Computed values

With r2SCAN, we obtain for Ca1 Ir2 P2 [No. 154] (T/K = 300) a lattice heat conductivity of 4.9 W m⁻¹ K⁻¹, an isotope-pure lattice thermal conductivity (LTC) of 4.9 W m⁻¹ K⁻¹, a lattice thermal conductivity κL for 100 nm grains of 3.0 W m⁻¹ K⁻¹, a lattice component of thermal diffusivity of 2.4 mm²/s, an isochoric volumetric heat capacity of 2.05 MJ/(m³ K) and a mode-heat-capacity-weighted average anharmonic linewidth as a percentage of frequency of 1.0.
With r2SCAN, we obtain for O2 Rb1 Sc1 [No. 166] (T/K = 600) a median free path of the heat carriers of 7.1 nm, a median heat-carrier speed of 3.4 km/s and a median phonon scattering time for heat-carrying modes of 2.5 ps.
With r2SCAN, we obtain for alpha-samarium metaborate (remark: without LO-TO splitting) a highest phonon wavenumber at q = 0 (without LO–TO splitting) of 1445 cm^-1.
Calculations on Ba1 O8 Sn1 V2 [No. 147] (T/K = 300) with r2SCAN yield a frequency at 50% cumulative lattice thermal conductivity for 100 nm grains of 93 cm^-1 and a frequency at 90% cumulative lattice thermal conductivity for 100 nm grains of 359 cm^-1.
With HSE06 with spin–orbit coupling, we obtain for free holes in Cd1 Cu4 S8 Sn2 Zn1 [No. 111] a 900 K Seebeck coefficient when doped to 1e+18 carriers per cubic centimeter of 716 uV/K, a 900 K Seebeck coefficient when doped to 1e+19 carriers per cubic centimeter of 531 uV/K, a 900 K Seebeck coefficient when doped to 1e+20 carriers per cubic centimeter of 334 uV/K and a 900 K Seebeck coefficient when doped to 1e+21 carriers per cubic centimeter of 151 uV/K.
With r2SCAN+rVV10, we obtain for C4H6ClLiN2 [No. 29] a largest phonon frequency in the Brillouin zone of 3127 cm^-1, a mean vibrational frequency of 1005 cm^-1, a Debye temperature ΘD based on the mean phonon frequency ⟨ω⟩ of 1928 K, a maximum phonon gap of 863 cm^-1, a zero-point vibrational energy of 187.0 meV per atom and a cV(298 K) of 1.41 J/g·K.
With r2SCAN, we obtain for 6H-perovskite Ba3CaSb2O9 a phonon free energy Fph(50 K) of 56 meV per atom, a phonon free energy Fph(100 K) of 53 meV per atom, a phonon free energy Fph(200 K) of 39 meV per atom, a phonon free energy Fph(298 K) of 17 meV per atom, a phonon free energy Fph(600 K) of -88 meV per atom and a phonon free energy Fph(1000 K) of -284 meV per atom.
With r2SCAN with spin–orbit coupling, we obtain for Ag1 Nb3 O8 [No. 72] a 900 K thermoelectric power (TEP) without doping of -541 uV/K.
Calculations on electrons in MgMo2O7 [P21/c] with r2SCAN with spin–orbit coupling yield a 300 K Seebeck coefficient when doped to 1e+18 carriers per cubic centimeter of -704 uV/K, a 300 K Seebeck coefficient when doped to 1e+19 carriers per cubic centimeter of -506 uV/K, a 300 K Seebeck coefficient when doped to 1e+20 carriers per cubic centimeter of -310 uV/K and a 300 K Seebeck coefficient when doped to 1e+21 carriers per cubic centimeter of -124 uV/K.
With r2SCAN, we obtain for K2PtF6 [P-3m1] a cV(298 K) of 0.495 J/g·K.
With r2SCAN, we obtain for Ca1 Mn2 P2 [No. 164] (T/K = 300) a frequency ω at which the normalized cumulative κL reaches 50% of 72 cm^-1 and a frequency ω at which the normalized cumulative κL reaches 90% of 140 cm^-1.
Calculations on conduction electrons in Ca2 O4 Pt1 [No. 65] with HSE06 with spin–orbit coupling yield a 600 K Seebeck coefficient when doped to 1e+18 carriers per cubic centimeter of -750 uV/K, a 600 K Seebeck coefficient when doped to 1e+19 carriers per cubic centimeter of -552 uV/K, a 600 K Seebeck coefficient when doped to 1e+20 carriers per cubic centimeter of -355 uV/K and a 600 K Seebeck coefficient when doped to 1e+21 carriers per cubic centimeter of -168 uV/K.